Calculated properties

cubic LuTl<sub>3</sub> (space group Pm-3m); LDA+SOC; mean Fermi velocity: 6.541 10⁵ m/s
Ca2In (space group I4/mmm); HSE06 hybrid DFT; mean Fermi velocity: 7.013 10⁵ m/s
hexagonal zirconium monotelluride (ZrTe) (space group P-6m2), under uniaxial strain of +3% in the [1-100] direction; DFT (PBEsol); mean Fermi velocity: 2.729 10⁵ m/s; energy relative to the unstrained cell: 5.893 meV/atom; uniaxial stress, positive in tension: 2.715 GPa
cubic Ti<sub>3</sub>Sn (space group Pm-3m), +2.25% shear, axes [110] and [001]; HSE06 hybrid DFT (remark: doubtful); mean Fermi velocity: 2.227 10⁵ m/s
monoclinic AuPTe (space group Cm); WC; mean Fermi velocity: 6.852 10⁵ m/s
L12 VRh<sub>3</sub>, +1.6% equibiaxial strain in (001), other strain components zero; vdW-DF-C09; mean Fermi velocity: 4.708 10⁵ m/s; energy relative to the unstrained cell: 13.82 meV/atom; mean in-plane stress, positive in tension: 9.726 GPa
hexagonal SrLiSn (space group P-6m2); HSE06 hybrid DFT (remark: doubtful); mean Fermi velocity: 8.591 10⁵ m/s
hcp Cd (space group P63/mmc), at 4.5 GPa; DFT (PBEsol) (remark: doubtful); mean Fermi velocity: 12.63 10⁵ m/s
tetragonal TiMoRu<sub>2</sub> (space group P4/mmm), +1.6% equibiaxial strain in (100), other strain components zero; DFT (PBEsol); mean Fermi velocity: 4.219 10⁵ m/s; energy relative to the unstrained cell: 12.78 meV/atom; mean in-plane stress, positive in tension: 9.159 GPa
TiFe2Ga (space group Fm-3m); DFT (PBEsol); mean Fermi velocity: 1.992 10⁵ m/s; spin polarisation near the Fermi level: -80.34 %; largest spin moment on one atom: 0.584 μB
tetragonal Ni<sub>2</sub>AuZn (space group I4/mmm), -2.25% equibiaxial strain in (001), other strain components zero; DFT (PBEsol); mean Fermi velocity: 3.118 10⁵ m/s; energy relative to the unstrained cell: 16.83 meV/atom; mean in-plane stress, positive in tension: -9.674 GPa